cleavage of the Si–H bond in the Si(GeH3)(SiH3)(OH)–H cluster model of SiGe by OH⁻ in aqueous solution, 3 further explicit waters, etchant at 1 mol/L, associative path / LC-ωPBE-D3(BJ)/SMD//B3LYP-D4 (remark: this method missed its lab check; the change with temperature is unreliable) / lg(k/s⁻¹) per bond from Eyring theory at 80 °C and c(etchant) = 1 mol/L 4.6
the aqueous cleavage of the Si-C bond of SiF3-CH3 (a cluster model of a low-k organosilicate) by water, 4 further explicit waters, in pure water, associative path / ωB97M-V/C-PCM//B3LYP-D4 (remark: this method missed its lab check; the change with temperature is unreliable) / log10 of the reaction rate per bond in 1/s from the Eyring equation for pure water at 80 °C -12.3 / log10 of the reaction rate per bond in 1/s from the Eyring equation for pure water at 160 °C -9.5
aqueous etching reaction in which HF acts with HCl to split the Si–N bond of Si(OH)3-NH2 (a model cluster for Si3N4), 3 further explicit waters, etchant at 1 mol/L, its parts already together, associative path / r²SCAN-D4/SMD//B3LYP-D4 (remark: this method missed its lab check; the change with temperature is unreliable; ωB97M-V's Si-N barriers are far below those from measured etch rates) / lg(k/s⁻¹) per bond from Eyring theory at 80 °C and c(preassociated etchant) = 1 mol/L 10.3
reaction Si(OH)3-OAl(OH)2(H2O) + OH⁻ (aqueous Si–O cleavage, Al silicate cluster model), 3 further explicit waters, etchant at 1 mol/L, associative path / PBE0-D3(BJ)/SMD//B3LYP-D4 (remark: this method missed its lab check; the change with temperature is unreliable; the metal has fewer neighbors than in many solids, so may react far more easily than its film; the metal may hold too few waters; forms with a further bridge, which can be much lower, were left out) / lg(k/s⁻¹) per bond from Eyring theory at 80 °C and c(etchant) = 1 mol/L -4.2
cleavage of the Ge–Ge bond in the Ge cluster model Ge(GeH3)3-GeH3 by aqueous OH⁻, 3 further explicit waters, etchant at 1 mol/L, direct path with no adduct / r²SCAN-D4/SMD//B3LYP-D4 (remark: this method missed its lab check; the change with temperature is unreliable; ωB97M-V's barriers for Ge and SiGe are far above those from measured etch rates) / lg(k/s⁻¹) per bond from Eyring theory at 80 °C and c(etchant) = 1 mol/L -4.2
the aqueous cleavage of the Ge-O bond of GeH3-OH by F⁻, 3 further explicit waters, etchant at 1 mol/L, associative path / ωB97M-V/C-PCM//B3LYP-D4 (remark: this method missed its lab check; the change with temperature is unreliable; rough, as its top isn't a saddle) / lg(k/s⁻¹) per bond from Eyring theory at 80 °C and c(etchant) = 1 mol/L -1.4
Zr–O bond cleavage in Zr(OH)3-OZr(OH)3 (a cluster model of ZrO2) by Cl⁻ in aqueous solution, 3 further explicit waters, etchant at 1 mol/L, a path on which the metal first binds the new group / ωB97M-V/C-PCM//B3LYP-D4 (remark: this method missed its lab check; the change with temperature is unreliable; the metal has fewer neighbors than in many solids, so may react far more easily than its film; the metal may hold too few waters; ωB97M-V's barriers on metals are below measured ones; forms with a further bridge, which can be much lower, were left out) / lg(k/s⁻¹) per bond from Eyring theory at 80 °C and c(etchant) = 1 mol/L 3.7
aqueous cleavage of the Si-N bond of Si(NH2)2F-NHSiH3 (a cluster model of silicon nitride) by water (helped by NH4⁺), 3 further explicit waters, etchant at 1 mol/L, associative path / LC-ωPBE-D3(BJ)/SMD//B3LYP-D4 (remark: this method missed its lab check; the change with temperature is unreliable; ωB97M-V's Si-N barriers are far below those from measured etch rates) / lg(k/s⁻¹) per bond from Eyring theory at 80 °C and c(etchant) = 1 mol/L 4.2
aqueous cleavage of the Al-N bond of [Al(OH)3-NH2]⁻ (a cluster model of AlN in an alkali) by F⁻, 3 further explicit waters, etchant at 1 mol/L, a path on which the metal first binds the new group / PBE0-D3(BJ)/SMD//B3LYP-D4 (remark: this method missed its lab check; the change with temperature is unreliable; continuum solvation is poor at so high a charge; the metal has fewer neighbors than in many solids, so may react far more easily than its film; the metal may hold too few waters; ωB97M-V's barriers on metals are below measured ones) / lg(k/s⁻¹) per bond from Eyring theory at 80 °C and c(etchant) = 1 mol/L 5.2
aqueous cleavage of the Si-H bond of Si(BH3⁻)(SiH3)(OH)-H (a cluster model of silicon with boron) by OH⁻, 3 further explicit waters, etchant at 1 mol/L, associative path / DLPNO-CCSD(T)/CBS//B3LYP-D4 plus ωB97M-V/SMD solvation (remark: this method missed its lab check; the change with temperature is unreliable; continuum solvation is poor at so high a charge) / lg(k/s⁻¹) per bond from Eyring theory at 80 °C and c(etchant) = 1 mol/L -1.4
OH⁻ attack in aqueous solution that breaks the Si–Si bond of SiH-Si below the dimer of a nine-atom Si(100) cluster passivated with hydrogen, 3 further explicit waters, etchant at 1 mol/L, associative path / LC-ωPBE-D3(BJ)/SMD//B3LYP-D4 (remark: this method missed its lab check; the change with temperature is unreliable) / lg(k/s⁻¹) per bond from Eyring theory at 80 °C and c(etchant) = 1 mol/L 0.8
the aqueous cleavage of the Si-N bond of Si(OH)3-N(CH3)2 (a cluster model of SiCN) by HF2⁻, 3 further explicit waters, etchant at 1 mol/L, associative path / PBE0-D3(BJ)/SMD//B3LYP-D4 (remark: this method missed its lab check; the change with temperature is unreliable; ωB97M-V's Si-N barriers are far below those from measured etch rates) / lg(k/s⁻¹) per bond from Eyring theory at 80 °C and c(etchant) = 1 mol/L 7.7